Simulation summary

Formula	Symmetry	Case	Method	Bulk modulus [GPa]
tetragonal Al4IrNi2Pt	I4mm, #107	-	MACE-MPA-0 (machine-learned potential)	189
YbHOSe	P21/m	-	r2SCAN	74
monoclinic Cr3P6Sb2W	Cm, #8	-	SevenNet-l3i5 (machine-learned potential)	109
rhombohedral Rh6Ta7	R-3m, #166	-	MACE-MPA-0 (machine-learned potential)	213
orthorhombic AlB3NP3	Amm2, #38	-	GFN1-xTB (tight binding)	139
orthorhombic Cu4Pd	Immm, #71	-	EAM (force field)	128
Mn2Fe2Ni3	Imm2	-	MEAM (force field)	165
LiAgAl2Se4	I-4	on the lattice of LiAgGa2Se4	PBEsol	47
orthorhombic Fe7Ti2	Fmmm, #69	-	EAM (force field)	167
PtIn7	Fm-3m	-	MACE-MPA-0 (machine-learned potential)	51
tetragonal Al5Co4Ta	P4/mmm, #123	-	MACE-MPA-0 (machine-learned potential)	188
tetragonal Nb7Pb	I4/mmm, #139	-	MACE-MPA-0 (machine-learned potential)	175
cubic BRhRuTi	F-43m, #216	-	PBEsol	272
Ti5W4	P-3m1	-	PET-OMat-S (machine-learned potential)	158
orthorhombic F4H2Sr	Fddd, #70	-	r2SCAN	49
tetragonal AsCoLa	I4_1md, #109	-	PBEsol	113
trigonal Al2C2Cr3Nb	P3m1, #156	-	PBEsol	193
Rh7Ag	Fm-3m	-	HSE12s	258
tetragonal Al5Co4Fe	P4/mmm, #123	-	PET-OMat-S (machine-learned potential)	175
AuSnSb	P-43m	-	PBEsol	80
cubic MgOPb3	Pm-3m, #221	-	HSEsol+SOC	59
C9Cl5N	P-1	-	SevenNet-0+D3(BJ) (machine-learned potential)	10
orthorhombic AgCo3Fe	Cmcm, #63	-	PBEsol	190
cubic In2O4Pb	Fd-3m, #227	on the lattice of CaIn2O4	HSE06	173
rhombohedral Mo3NbTi2	R-3m, #166	-	PBEsol	192
trigonal AlB2NSb2	P3m1, #156	-	PET-MAD-S 1.6 (machine-learned potential)	110
orthorhombic ScSi	Pnma, #62	-	PBEsol	109
CH2As4	P1	-	rev-vdW-DF2	14
orthorhombic Ag3CuIn2	Amm2, #38	-	SevenNet-l3i5 (machine-learned potential)	81
monoclinic Cu2O10P2U	C2/m, #12	-	PET-OMat-S (machine-learned potential)	91
monoclinic ordered Mg0.6Cd0.2Hg0.2Se0.2Te0.8	Cm, #8	-	PBEsol	39
cubic Cu3Ta	Fm-3m, #225	-	PBEsol	195